Q: What does GGA-PBEsol give for ScZrGe (P4/nmm)?
A: The ρ0λ along c is 25.43 10⁻¹⁶ Ω m².

Q: What does GGA-PBEsol give for SrHg3F8 (Pm-3m)?
A: The GH is 15.98 GPa, the aggregate Young's modulus Y (VRH) is 45.38 GPa, the highest Γ-point phonon frequency of the simulation cell is 357.2 cm⁻¹, the Poisson's ratio νH in the Hill approximation is 0.420, the longitudinal sound speed in the polycrystalline material is 3.815 km/s and the isotropic aggregate VS is 1.419 km/s.

Q: What does r²SCAN give for Au2InSi3 (P-4m2)?
A: The ΔEf is 0.22 eV/atom.

Q: What does r²SCAN give for Al3NPAs (Imm2)?
A: The volume is 17.1 Å³ per atom.

Task: estimate the r²SCAN result for PbBi2SnO6 (R3).
Answer: orientationally averaged effective hole mass (harmonic average) 1.347 m0

Q: What does MACE-MPA-0 (machine-learned potential) give for Ta4NiIr7 (C2/m)?
A: The ΔEf is -0.61 eV/atom.

Q: What does MACE-MPA-0 (machine-learned potential) give for CsRbH2S2 (Pm)?
A: The minimum optical phonon frequency ω_min at the Γ point (imaginary modes negative) is 36.62 cm⁻¹.

Q: What does r2SCAN+rVV10+SOC give for SnSeS4 (P2/m)?
A: The ΔEf is -0.17 eV/atom.

Q: What does EAM (force field) give for L10 NiPt?
A: The minimum optical phonon frequency ω_min at the Γ point (imaginary modes negative) is 166.7 cm⁻¹.

Task: estimate the PET-MAD-S 1.6 (machine-learned potential) result for Cd2HgSe2Te (P3m1).
Answer: bulk modulus 44 GPa

Task: estimate the GGA-PBEsol result for SrMgPd2Zn2 (P-3m1).
Answer: density of states within about 0.2 eV of the Fermi energy 0.411 states/eV per atom

Q: What does HSEsol give for CsN3 (R-3m)?
A: The computed bandgap energy is 5.03 eV.

Q: What does PET-MAD-S 1.6 (machine-learned potential) give for SrZnPt2Sn (I-4m2)?
A: The ΔEf is -0.79 eV/atom.

Task: estimate the MN12-L result for SrCu (R-3m) (-2% uniaxial strain along [0001]).
Answer: density of states within about 0.2 eV of the Fermi energy 0.632 states/eV per atom and average vF 4.260 10⁵ m/s

Task: estimate the HSE06+D3(BJ) result for AlInSi2S6 (Cm) (-1.2% uniaxial strain along [100]) (remark: without LO-TO splitting).
Answer: ω_max(Γ) 608 cm⁻¹

Task: estimate the GGA-PBEsol result for IrPtNiAl3 (P4mm).
Answer: minimum optical phonon frequency ω_min at the Γ point (imaginary modes negative) 74.27 cm⁻¹

Task: estimate the r2SCAN+D3(BJ) result for K2Bi2O2SSe (P4mm).
Answer: volume 21.0 Å³ per atom

Q: What does WC give for SrCo2Ge2 (I4/mmm)?
A: The density of states within about 0.2 eV of the Fermi energy is 0.466 states/eV per atom.

Task: estimate the HSE result for K2Ba2AsP (P-4m2) (remark: doubtful: it includes the strain energy of another functional's geometry).
Answer: ΔE_mix vs. F-43m KBaP and F-43m KBaAs 1.220 meV atom⁻¹

Task: estimate the LDA result for CaAs2 (P21/m).
Answer: ΔEf -0.80 eV/atom

Q: What does PET-OMat-S (machine-learned potential) give for La2Au2SbP (P3m1)?
A: The ΔEf is -0.95 eV/atom.

Q: What does rVV10 give for ZrSn2S4Se2 (P3m1) (-3% uniaxial strain along [11-20])?
A: The volume is 24.1 Å³ per atom.

Task: estimate the HISS result for CdGa2 (I41/amd).
Answer: volume 20.3 Å³ per atom

Q: What does GGA-PBEsol give for KTlI2 (R3m) (+4.5% uniaxial strain along [11-20])?
A: The static dielectric constant ε0 is 10.2.